| compound | symmetry | system | method | remark | result | experimental value |
|---|---|---|---|---|---|---|
| hexagonal Ga2TeSe | P6_3mc | 2D sheet, layer number N = 1 | SCAN | - | conduction-band effective mass 0.17 m_0 | - |
| monoclinic Ag(100) surface | C2/m | 8.8 Å thin film | GGA-PBE | - | electron work function 4.17 eV | Ag (Fm-3m): work function = 4.28 eV (single crystal, (100) face) |
| CuPt-ordered GaAlAs2 | - | Te_As (next to 1 Al and 3 Ga), 1 in every 14 substituted | PBE+D3(BJ) | doubtful: it includes the strain energy of another functional's geometry | substitution energy 1.05 eV | - |
| cubic AlInGa6Sb8 | F-43m | - | GGA-PBE | - | enthalpy of mixing ΔH_mix from the P-43m end members AlGa3Sb4 and InGa3Sb4 2.420 meV per atom | - |
| Si2C3 | C2/m | (001) surface, 16.9 Å film | GGA-PBEsol | - | electron work function 5.38 eV | - |
| SrSi2 | - | slab model of the (001) surface, around 8 angstroms thick, outermost silicon swapped out for germanium | r2SCAN+D3(BJ) | - | electronic density of states near the Fermi level (within about 0.2 eV) 0.614 states/eV per atom | - |
| rhombohedral W6Mo | R-3 | - | GGA-PBE | - | calculated band gap 0.00 eV | - |
| Cs2PbSnBr3Cl3 | Cmmm | - | LDA+SOC | doubtful: it includes the strain energy of another functional's geometry | E_form -1.54 eV/atom | - |
| β-Si3N4 | P6_3/m | neutral v_Si, 28-atom supercell | GGA-PBEsol | - | average outward displacement of the defect's nearest neighbors 0.107 angstrom; maximum host-atom displacement Δr_max 0.157 angstrom | - |
| Pt2Mo-type MoNi2 | Immm | (001) surface, 15.2 Å film | GGA-PBEsol | - | E_surf 2.94 J/m² | - |
| monoclinic AlPO4(001) surface | P2_1 | 4.5 Å thin film | GGA-PBEsol | - | mean NN distance 1.572 angstrom; slab thickness between the outermost nuclei 2.393 angstrom; shortest interatomic contact 1.527 angstrom | - |
| cubic WAl12 | Im-3 | - | GGA-PBE | - | electronic density of states near the Fermi level (within about 0.4 eV) 0.338 states/eV per atom | - |
| MgZn2O3 | Cm | neutral Mg vacancy (site 1 of 2), 24-atom cell | DFT-LDA | - | average outward displacement of the defect's nearest neighbors 0.177 angstrom; maximum host-atom displacement Δr_max 0.187 angstrom | - |
| orthorhombic PtPdGe2 | Pmc2_1 | - | PET-OMat-S (machine-learned potential) | - | Hill shear modulus 46.40 GPa; aggregate Young's modulus Y (VRH) 124.6 GPa | - |
| orthorhombic Zr3Hf3N8 | Imm2 | neutral v_Zr (6-fold site), 28-atom cell, μi = μi(pure element) | MACE-MPA-0+D3(BJ) (machine-learned potential) | - | defect formation energy 9.68 eV | - |
| triclinic Ge3Si | P-1 | - | GGA-PBE | - | a-axis length 4.024 angstrom; lattice constant b 6.962 angstrom; c 13.33 angstrom | - |